Simulation summary

The reaction O-H* + O-AlMe2* → (O)2AlMe* + CH4 (later ligand exchange; following O-H* + AlMe3 → O-AlMe2* + CH4; the grafted Al is bonded to one O and one OH of the surface) on amorphous SiO2 with an areal OH density of 4.1 groups/nm² (1.45 nm² cell) was studied in rev-vdW-DF2//r²SCAN+rVV10 (remark: not checked against measurements; one patch of a glass that a learned potential made), where its ΔE to the non-interacting products (reaction energy) equals -0.71 eV, its reaction energy, final state = products on the surface before desorption equals -1.00 eV and its product desorption energy equals 0.29 eV.